r2SCAN shifted to the HSE06 gap predicts that tetragonal Li$_2$MoN$_4$Si (I$\bar{4}$) has a refractive index at 589 nm (across c) of 2.46 and a refractive index at 589 nm (along c) of 2.54.
r²SCAN gives hexagonal CoTe$_2$Ti$_6$ (P$\bar{6}$2m) (remark: metallic, and in good metals electrons carry most of the heat) a bulk over shear modulus of 1.87, a longitudinal sound speed of 5.88 km/s, a transverse sound speed of 3.28 km/s, a mean sound speed of 3.66 km/s, a Debye temperature of 421 K and a minimum lattice thermal conductivity of 1.0 W/(m K).
r²SCAN predicts that tetragonal Ag$_2$MgZr (P4/mmm) has an electrons per atom (filled shells, Zr 4d) of 3.2, a band centre from the Fermi level (filled shells, Zr 4d) of -1.69 eV, an electrons per atom (filled shells, Ag 4d) of 9.8 and a band centre from the Fermi level (filled shells, Ag 4d) of -5.27 eV.
r2SCAN+rVV10 shifted to the HSE06 gap predicts that monoclinic K$_2$PbSSe (P2$_1$/m) has a refractive index at long wavelengths of 2.29, an electronic permittivity of 5.26, a refractive index at 589 nm of 2.74, a birefringence at long wavelengths of 0.282, a birefringence at 589 nm of 0.562 and an onset of direct absorption at 1 per μm of 2.00 eV.